{"compound": "Hg4Zn3Se2Te5", "space_group": "R3m", "system": "(11-20)-plane biaxial strain: +1.6%", "method": "PBEsol", "lowest Γ-point phonon frequency excluding acoustic modes (imaginary reported as negative) [1/cm]": 15.59}
{"compound": "HgAl2Te4", "space_group": "P-42m", "method": "PBEsol", "lowest Γ-point phonon frequency excluding acoustic modes (imaginary reported as negative) [1/cm]": 39.42, "lattice thermal conductivity (κ_xx + κ_yy + κ_zz)/3 at 300 K [W m-1 K-1]": 2.195, "κ_L perpendicular to c at 300 K [W m-1 K-1]": 2.540, "lattice contribution to the c-axis thermal conductivity at 300 K [W m-1 K-1]": 1.504, "average lattice thermal conductivity of the isotopically pure crystal at 300 K [W m-1 K-1]": 2.225}
{"compound": "AlNbO4", "space_group": "Pnc2", "method": "PBEsol", "lowest Γ-point phonon frequency excluding acoustic modes (imaginary reported as negative) [1/cm]": 144.2}
{"compound": "CsK2Br3", "space_group": "Immm", "system": "at 6 gigapascals", "method": "PBEsol", "lowest Γ-point phonon frequency excluding acoustic modes (imaginary reported as negative) [1/cm]": 20.14, "mean high-frequency relative permittivity": 3.034, "long-wavelength index of refraction (isotropic average)": 1.742}
{"compound": "Sn3Si2C3", "space_group": "Fmm2", "method": "PET-MAD-S 1.6 (machine-learned potential)", "lowest Γ-point phonon frequency excluding acoustic modes (imaginary reported as negative) [1/cm]": -144.3}
{"compound": "CdSiN2", "space_group": "I-42d", "system": "at 15 gigapascals", "method": "LDA", "lowest Γ-point phonon frequency excluding acoustic modes (imaginary reported as negative) [1/cm]": 130.2, "mean high-frequency relative permittivity": 5.550, "long-wavelength index of refraction (isotropic average)": 2.356, "birefringence Δn (n_e − n_o)": -0.069}
{"compound": "YTiIrZn", "space_group": "F-43m", "method": "MACE-MPA-0 (machine-learned potential)", "lowest Γ-point phonon frequency excluding acoustic modes (imaginary reported as negative) [1/cm]": 14.22}
{"compound": "HfTaW", "space_group": "Imma", "method": "PET-MAD-S 1.6 (machine-learned potential)", "lowest Γ-point phonon frequency excluding acoustic modes (imaginary reported as negative) [1/cm]": 107.9}
{"compound": "ZnLa3O", "space_group": "Pm-3m", "system": "cell parameters taken from MgLa3O", "method": "HSE06", "lowest Γ-point phonon frequency excluding acoustic modes (imaginary reported as negative) [1/cm]": 64.20}
{"compound": "AgBrCl", "space_group": "P21/m", "method": "rVV10", "lowest Γ-point phonon frequency excluding acoustic modes (imaginary reported as negative) [1/cm]": 29.84}
{"compound": "Cs5F4I", "space_group": "C2/m", "method": "PBEsol", "lowest Γ-point phonon frequency excluding acoustic modes (imaginary reported as negative) [1/cm]": 26.42, "mean high-frequency relative permittivity": 2.529, "long-wavelength index of refraction (isotropic average)": 1.590}
{"compound": "Sr2CuO2Cl", "space_group": "R-3m", "method": "PET-MAD-S 1.6+D3(BJ) (machine-learned potential)", "lowest Γ-point phonon frequency excluding acoustic modes (imaginary reported as negative) [1/cm]": 59.52, "lattice thermal conductivity (κ_xx + κ_yy + κ_zz)/3 at 300 K [W m-1 K-1]": 5.051, "κ_L perpendicular to c at 300 K [W m-1 K-1]": 5.477, "lattice contribution to the c-axis thermal conductivity at 300 K [W m-1 K-1]": 4.198, "average lattice thermal conductivity of the isotopically pure crystal at 300 K [W m-1 K-1]": 5.102}
{"compound": "NiPtAs2", "space_group": "P-3m1", "method": "SevenNet-0 (machine-learned potential)", "lowest Γ-point phonon frequency excluding acoustic modes (imaginary reported as negative) [1/cm]": 32.79}
{"compound": "Sr4BiTe2Br", "space_group": "I4/mmm", "method": "HSE06", "lowest Γ-point phonon frequency excluding acoustic modes (imaginary reported as negative) [1/cm]": 45.66}
{"compound": "CrB4", "space_group": "Immm", "system": "(001)-plane biaxial strain: -1.6%", "method": "PET-OMAD-S (machine-learned potential)", "lowest Γ-point phonon frequency excluding acoustic modes (imaginary reported as negative) [1/cm]": 464.6}
{"compound": "Sr2PtH4", "space_group": "I4/mmm", "method": "BLYP+D3(BJ)-ATM", "lowest Γ-point phonon frequency excluding acoustic modes (imaginary reported as negative) [1/cm]": 89.04, "mean high-frequency relative permittivity": 8.201, "long-wavelength index of refraction (isotropic average)": 2.864}
{"compound": "MgZrNi2", "space_group": "Fm-3m", "system": "+0.75% shear strain between [001] and [110]", "method": "PET-MAD-S 1.6 (machine-learned potential)", "lowest Γ-point phonon frequency excluding acoustic modes (imaginary reported as negative) [1/cm]": 95.04}
{"compound": "Sc3CoAu2", "space_group": "P4/mmm", "system": "cell parameters taken from Sc3CoPd2", "method": "HSE06", "lowest Γ-point phonon frequency excluding acoustic modes (imaginary reported as negative) [1/cm]": 57.62}
{"compound": "CdHgZn3S5", "space_group": "R3m", "method": "PBEsol", "lowest Γ-point phonon frequency excluding acoustic modes (imaginary reported as negative) [1/cm]": 25.69}
{"compound": "LaAgSSe", "space_group": "R-3m", "method": "r2SCAN", "lowest Γ-point phonon frequency excluding acoustic modes (imaginary reported as negative) [1/cm]": 28.97}
{"compound": "TaRhNiLi", "space_group": "I-4m2", "method": "HSE06", "lowest Γ-point phonon frequency excluding acoustic modes (imaginary reported as negative) [1/cm]": 167.9}
{"compound": "Ti2WNi", "space_group": "Fm-3m", "system": "+1.5% uniaxial deformation along [001], cell otherwise fixed", "method": "MACE-MPA-0 (machine-learned potential)", "lowest Γ-point phonon frequency excluding acoustic modes (imaginary reported as negative) [1/cm]": 170.1}
{"compound": "InNbO4", "space_group": "F-43m", "system": "on the lattice of YNbO4", "method": "SevenNet-0 (machine-learned potential)", "lowest Γ-point phonon frequency excluding acoustic modes (imaginary reported as negative) [1/cm]": 132.9}
{"compound": "Ga5PAs4", "space_group": "I-4m2", "system": "-1.6% biaxial strain in the (001) plane", "method": "HSE06", "lowest Γ-point phonon frequency excluding acoustic modes (imaginary reported as negative) [1/cm]": 64.39}
{"compound": "HfPdNi", "space_group": "I4mm", "method": "PET-OMat-S (machine-learned potential)", "lowest Γ-point phonon frequency excluding acoustic modes (imaginary reported as negative) [1/cm]": 130.1}
{"compound": "Al4PAs2Sb", "space_group": "P-4m2", "system": "cell parameters taken from Ga4PAs2Sb", "method": "GFN1-xTB (tight binding)", "lowest Γ-point phonon frequency excluding acoustic modes (imaginary reported as negative) [1/cm]": 39.20}
{"compound": "Sc4Co", "space_group": "I4/m", "system": "(100)-plane biaxial strain: +1%", "method": "MACE-MPA-0 (machine-learned potential)", "lowest Γ-point phonon frequency excluding acoustic modes (imaginary reported as negative) [1/cm]": 95.33}
{"compound": "CdBeZn2S4", "space_group": "P3m1", "method": "r2SCAN", "lowest Γ-point phonon frequency excluding acoustic modes (imaginary reported as negative) [1/cm]": 43.84}
{"compound": "GeSi3C6", "space_group": "Cm", "method": "GFN1-xTB (tight binding)", "remark": "doubtful: it relaxed to a cell whose proportions differ from the given one's by over 8%", "lowest Γ-point phonon frequency excluding acoustic modes (imaginary reported as negative) [1/cm]": 119.8}
{"compound": "MgPbSe2", "space_group": "P-3m1", "method": "vdW-DF-cx", "lowest Γ-point phonon frequency excluding acoustic modes (imaginary reported as negative) [1/cm]": 66.45}
{"compound": "TaPt2S3Se3", "space_group": "P3m1", "system": "-2.4% uniaxial deformation along [1-100], cell otherwise fixed", "method": "rVV10", "lowest Γ-point phonon frequency excluding acoustic modes (imaginary reported as negative) [1/cm]": 22.97}
{"compound": "PdSe2F", "space_group": "C2221", "system": "+2% [100] uniaxial strain", "method": "MACE-MPA-0 (machine-learned potential)", "lowest Γ-point phonon frequency excluding acoustic modes (imaginary reported as negative) [1/cm]": 40.73}